compound, space group, functional, remark, formation energy per atom [eV per atom]
AlNiCo, I4mm, DFT (PBE), -, -0.30
VBiPb₂O₆, P4/mmm, r2SCAN meta-GGA, not the ground state; doubtful: it includes the strain energy of another functional's geometry, -1.50